DFT results

Compound  Case  Theory  Remark  Result
Ga segregated at the Σ5 (310)[001] symmetric tilt grain boundary in fcc Al  solute concentration at the boundary of 1 atom/1.01 nm²  r2SCAN  only its sign was checked against measurements  change in Griffith work of interfacial separation per solute atom (Rice-Wang, negative if embrittling), solute at the energetically preferred site on either fracture surface -0.31 eV; W_sep(segregated) − W_sep(clean), solute at the lowest-energy site on either fracture surface -0.05 J/m2
a-InZnO (In:Zn = 5:1)  O atom (bonded to 4 In; 3.10 Å from the defect) at interstitial H (charge +1; as a hydroxyl; nearest metals In at 2.7 Å, Zn at 2.7 Å, In at 2.8 Å, In at 2.9 Å and In at 3.2 Å)  HSE06 on r2SCAN geometries  such values missed their lab check; a learned potential made the glass; includes a lasting rearrangement of the glass  ¹⁷O C_Q -1.47 MHz
Si3N4/Al0.25Ga0.75N stack with interfaces on the polar Al0.25Ga0.75N faces  Ga atom (bonded to 3 N at 1.85 to 1.99 Å; 1.9 Å from the defect's centre; 1.4 Å into the Al0.25Ga0.75N from the interface at the N face (000-1) of Al0.25Ga0.75N) at an N vacancy (charge +1; 0.8 Å into the Al0.25Ga0.75N from the interface at the N face (000-1) of Al0.25Ga0.75N) in a stack  HSE06  one small model of the interface  q_IAO(Ga) in the ground state 0.67 e
polar orthorhombic (Pca21) HfO2 with Sc on 12.5% of the cation sites and W on 6.25% of the cation sites  stress-free, one quasi-random Hf26Sc4W2O64 cell  HSE06 on r2SCAN+rVV10 geometries  not checked against measurements  computed VBM–CBM gap (counting any defect levels) 3.68 eV
reaction Ru(EtCp)2* → Ru(cyclo[C(CHCH3)CHCHCHCH])(EtCp)* + H* on Al-terminated RuAl(100) precovered with 2.5 CH3 per nm²  surface cell area 1.61 nm²  harmonic transition-state theory on RPBE//rev-vdW-DF2  any barrier to entering the layer is left out; may be too fast, as any rise to the separated fragments isn't counted  decadic logarithm of the reactive sticking coefficient at 300 °C in the absence of blocking by the layer -21.3
Al0.67Sc0.33N in the flat-layer P6_3/mmc-type hexagonal structure (planarity imposed), with Ca on 4.17% and Hf on 4.17% of cation sites  fully relaxed, single Al28Sc16Hf2Ca2N48 SQS  HSE06 on r2SCAN+rVV10 geometries  not checked against measurements  energy relative to the wurtzite phase 56.5 meV per formula unit
bare β-Si3N4(0001)  O atom (in C5HF6O2; bonded to C, and to Si of the surface; one of 2 alike) of reacted hexafluoroacetylacetone (enol) (split into C5HF6O2 (on N and Si) and H (on N)), coverage 0.67 per nm²  r2SCAN on r2SCAN+rVV10 geometries  the surface is metastable, as it has a lower form; other products may be lower  ground-state Bader charge of O -1.29 e; Bader charge on core-ionised O, counting the hole's positive charge -0.75 e; adsorbate Bader electron gain in the core-hole state (overstates charge transfer) 0.36; range (max − min) of O 1s shifts over like atoms in the initial-state approximation 0.16 eV
the reaction Al(CH3)* + H* → Al* + CH4* on Al/Cu-terminated θ-CuAl2(101)  -  RPBE//rev-vdW-DF2  this method puts whole depositions too far uphill  ΔE of reaction with adsorbates at infinite separation -0.14 eV
Cl segregated to the coincidence interface between W(001) and TiN(001)  solute coverage 1 atom per 0.80 nm², 8:9 coincidence cell, 45° rotation, TiN strained -0.2% and -0.2%  RPBE  the same calculation in r2SCAN missed its lab check; an idealized interface, with no sites tried inside the TiN; a lower, rearranged form isn't counted  Rice-Wang strengthening energy per solute atom (positive = strengthening, negative = embrittling), solute remaining on the TiN surface -3.07 eV
Al-decorated Σ3 (112)[1-10] coherent twin boundary of bcc W  solute in place of W, solute density per area 1.36 nm⁻²  LAK + Landauer transport  the same calculation in r2SCAN missed its lab check on pure metals' clean boundaries; the functionals differ widely on the added resistance; may not be converged  solute contribution to the specific grain boundary resistance 0.27 fΩ m²; Sharvin-corrected specific resistance 1.38 fΩ m²; mean electron reflection probability 50.2 %; Landauer G/A 0.3646 ×10¹⁵ S/m²
cubic BN  substitutional C impurity at the N site neighboring a substitutional Be impurity at the B site (C_N–Be_B), charge -1, C3v symmetry, atom: the defect's C, with 3 B and 1 Be as neighbours  r2SCAN  -  highest local vibrational mode (LVM) frequency with only this atom allowed to move 992 cm⁻¹; second-highest vibrational wavenumber from the single-atom partial Hessian (all other atoms frozen) 981 cm⁻¹; single-atom vibrational frequency in the softest direction with all other atoms frozen 803 cm⁻¹
amorphous In-Ga-Zn oxide (In:Ga:Zn = 2:1:1)  O vacancy holding one H (charge 0; as H on metal; the missing O was bonded to 2 In and 1 Ga; nearest metals In at 1.7 Å, Ga at 2.0 Å, In at 2.2 Å, Zn at 3.8 Å and In at 3.9 Å)  HSE06  not checked against measurements; a learned potential made the glass; it may ionize in a larger cell  E_q − ½(E_(q−1) + E_(q+1)) (> 0: charge state q never stable) 0.83 eV
diamond (C)  interstitial H atom neighboring a substitutional S dopant (H_i–S_C), most favourable atomic arrangement for each defect charge  HSE06  -  relaxation volume in charge state 0 10.3 Å3; minimum dE_f/dε over defect orientations for biaxial tensile strain in the (001) plane, charge state 0 -626 meV/%; max. slope of formation energy vs. (001) biaxial tensile strain across orientational variants of the defect, charge 0 -486 meV/%; rate of change of the formation energy with uniaxial-stress tensile strain along [110], q = 0, lowest value over orientations -469 meV/%; highest slope of formation energy vs. tensile strain among defect orientations, uniaxial stress along [110], charge 0 -151 meV/%
glassy LaAlO3  reaction La-O + CH3OH → La-OCH3 + H-O of one molecule with one La-O bond, attack at the La of one LaO7 unit, on a typical 2.64 Å bond whose leaving O is linked to 2 Al and 1 La at 92° and 113° to it  PBE0-D3(BJ) on r2SCAN+rVV10 geometries  a learned potential made the glass  computed Γ-point band gap of the cell before the molecule is introduced 5.87 eV; computed Γ-point band gap of the supercell in the pre-reaction complex 5.95 eV
polar orthorhombic (Pca21) HfO2 with Ca on 3.12% of the cation sites and W on 3.12% of the cation sites  stress-free, one quasi-random Hf30CaWO64 cell, uniform polarization reversal through the tetragonal structure  r2SCAN+rVV10  -  mean distance moved by the anions relative to the cations 0.569 Å; effective charge per anion over the polarization reversal path -1.95 e
AlN(10-10), with one NH2 on each top Al and one H on each top N  band of the antisymmetric Al-N stretch of NH bonded to three Al (9 modes per cell), 0.9 nm² cell  rev-vdW-DF2  -  average length of the bonds undergoing the stretching vibration 1.896 Å